First-principles data

At the LAK on r2SCAN geometries level, an O atom (bonded to 2 In, 1 Ga and 1 Zn; to 1 In, 1 Ga and 1 Zn without the defect; 2.54 Å from the defect) at interstitial H (charge -1; as H on metal; nearest metals Zn at 1.6 Å, Zn at 1.7 Å, In at 3.2 Å, In at 3.2 Å and Ga at 3.3 Å) in amorphous-phase InGaZnO4 (remark: such values missed their lab check; a learned potential made the glass; usually not the lowest form at this charge) shows a quadrupole coupling C_Q of ¹⁷O of -2.21 MHz.
According to LAK on r2SCAN geometries, an O atom (bonded to 3 Ga; 2.87 Å from the defect) at an O vacancy holding two H (charge 0; as two H on metals; the missing O was bonded to 2 In and 1 Ga; nearest metals Ga at 1.8 Å, In at 2.1 Å, In at 2.4 Å, Ga at 3.4 Å and Zn at 3.5 Å) in amorphous In-Ga-Zn-O (In:Ga:Zn = 3:1:2) (remark: such values missed their lab check; a learned potential made the glass) has a quadrupole coupling C_Q of ¹⁷O of 5.70 MHz.
According to LAK on r2SCAN geometries, an O atom (bonded to 3 In and 1 Ga at 1.93 to 2.26 Å) in amorphous In-Ga-Zn-O (In:Ga:Zn = 2:1:1) (quenched sample no. 6, free of defects) (remark: such values missed their lab check; a learned potential made the glass) has a quadrupole coupling C_Q of ¹⁷O of 1.64 MHz.
According to LAK on r2SCAN geometries, an O atom (bonded to 1 In and 3 Zn; 3.90 Å from the defect) at interstitial H (charge +1; as a hydroxyl; nearest metals Zn at 2.3 Å, Zn at 2.3 Å, Zn at 2.7 Å, Zn at 2.7 Å and Ga at 2.8 Å) in amorphous In-Ga-Zn-O (In:Ga:Zn = 2:1:3) (remark: such values missed their lab check; a learned potential made the glass) has a quadrupole coupling C_Q of ¹⁷O of -2.10 MHz.
According to r2SCAN with semicore states, an O atom (bonded to 3 Ga at 1.82 to 2.06 Å) in a-Ga-Zn-O (cation ratio Ga:Zn = 2:1) (quenched sample no. 1, free of defects) (remark: such values missed their lab check; a learned potential made the glass) has a quadrupole coupling C_Q of ¹⁷O of 5.36 MHz.
According to r2SCAN with semicore states, an O atom (bonded to 3 In at 2.09 to 2.25 Å) in amorphous In2O3 (defect-free, quenched sample 1) (remark: such values missed their lab check; a learned potential made the glass) has a quadrupole coupling C_Q of ¹⁷O of 4.96 MHz.
At the HSE06 on r2SCAN geometries level, an O atom (bonded to 4 In; 3.82 Å from the defect) at an O vacancy holding two H (charge 0; as two H on metals; the missing O was bonded to 1 In, 1 Ga and 1 Zn; nearest metals Zn at 1.9 Å, Ga at 1.9 Å, In at 2.3 Å, Zn at 3.4 Å and Zn at 3.5 Å) in amorphous In-Ga-Zn-O (In:Ga:Zn = 5:1:6) (remark: such values missed their lab check; a learned potential made the glass) shows a quadrupole coupling C_Q of ¹⁷O of 2.15 MHz.
At the r2SCAN level, an O atom (bonded to 4 In and 1 Zn; 3.47 Å from the defect) at an O vacancy holding one H (charge -1; as H on metal; the missing O was bonded to 3 In; nearest metals In at 1.9 Å, In at 2.0 Å, In at 2.4 Å, In at 2.7 Å and Zn at 4.0 Å) in a-In-Zn-O (cation ratio In:Zn = 5:1) (remark: such values missed their lab check; a learned potential made the glass; the structure isn't a minimum in HSE06; it may ionize in a larger cell; metals trap two of the electrons, and in HSE06 such forms are almost never as stable as charge +1; the sign means little, as η is near 1) shows a quadrupole coupling C_Q of ¹⁷O of 1.42 MHz and a field-gradient asymmetry η of 0.92.
At the r2SCAN level, an O atom (bonded to 1 In, 1 Ga and 1 Zn; 2.45 Å from the defect) at interstitial H (charge -1; as H on metal; nearest metals Zn at 1.6 Å, In at 2.1 Å, Ga at 2.4 Å, Ga at 3.1 Å and Ga at 3.2 Å) in amorphous In-Ga-Zn-O (In:Ga:Zn = 1:3:2) (remark: such values missed their lab check; a learned potential made the glass; usually not the lowest form at this charge; includes a lasting rearrangement of the glass) shows a quadrupole coupling C_Q of ¹⁷O of 5.78 MHz and a field-gradient asymmetry η of 0.16.
At the r2SCAN level, an O atom (neighbours Zn at 1.99 Å (which has 4 O), In at 2.18 Å (6 O), In at 2.20 Å (5 O), In at 2.20 Å (5 O); 2.79 Å from the defect) at an O vacancy holding one H (charge +1; as H on metal; the missing O was bonded to 3 In and 1 Zn; nearest metals Zn at 1.8 Å, In at 2.2 Å, In at 2.3 Å, In at 2.5 Å and In at 3.6 Å) in amorphous In-Ga-Zn-O (In:Ga:Zn = 5:1:3) (remark: such values missed their lab check; a learned potential made the glass; the sign means little, as η is near 1) shows a quadrupole coupling C_Q of ¹⁷O of -1.49 MHz and a field-gradient asymmetry η of 0.94.
At the r2SCAN level, an O atom (bonded to 5 Zn; 3.43 Å from the defect) at interstitial H (charge -1; as H on metal; nearest metals Ga at 1.6 Å, Zn at 2.0 Å, Zn at 2.8 Å, Zn at 2.9 Å and Zn at 3.1 Å) in a-Ga-Zn-O (cation ratio Ga:Zn = 1:5) (remark: such values missed their lab check; a learned potential made the glass; usually not the lowest form at this charge; includes a lasting rearrangement of the glass; the sign means little, as η is near 1) shows a quadrupole coupling C_Q of ¹⁷O of 1.66 MHz and a field-gradient asymmetry η of 0.92.
According to r2SCAN, an O atom (bonded to 4 Zn at 1.96 to 2.05 Å) in amorphous In-Ga-Zn-O (In:Ga:Zn = 3:1:1) (quenched sample no. 4, free of defects) (remark: such values missed their lab check; a learned potential made the glass) has a quadrupole coupling C_Q of ¹⁷O of -0.81 MHz and a field-gradient asymmetry η of 0.46.
At the r2SCAN level, an O atom (bonded to 2 In and 2 Ga; 2.43 Å from the defect) at an O vacancy holding two H (charge 0; as two H on metals; the missing O was bonded to 3 In and 1 Zn; nearest metals Zn at 2.1 Å, In at 2.2 Å, In at 2.3 Å, In at 2.5 Å and Zn at 3.1 Å) in amorphous In-Ga-Zn-O (In:Ga:Zn = 4:2:3) (remark: such values missed their lab check; a learned potential made the glass) shows a quadrupole coupling C_Q of ¹⁷O of 2.70 MHz and a field-gradient asymmetry η of 0.70.
At the r2SCAN level, an O atom (bonded to 3 In; to 4 In without the defect; 2.85 Å from the defect) at an O vacancy (charge +2; the missing O was bonded to 4 In; nearest metals In at 2.4 Å, In at 2.5 Å, In at 2.6 Å, In at 3.1 Å and In at 3.2 Å) in amorphous In-Ga oxide (In:Ga = 3:1) (remark: such values missed their lab check; a learned potential made the glass; includes a lasting rearrangement of the glass) shows a quadrupole coupling C_Q of ¹⁷O of 5.48 MHz and a field-gradient asymmetry η of 0.17.
According to r2SCAN, an O atom (bonded to 2 In and 2 Ga; 3.51 Å from the defect) at interstitial H (charge +1; as a hydroxyl; nearest metals In at 2.5 Å, Ga at 2.7 Å, In at 2.7 Å, In at 2.9 Å and Ga at 2.9 Å) in amorphous In-Ga-Zn-O (In:Ga:Zn = 2:1:2) (remark: such values missed their lab check; a learned potential made the glass) has a quadrupole coupling C_Q of ¹⁷O of -2.17 MHz and a field-gradient asymmetry η of 0.83.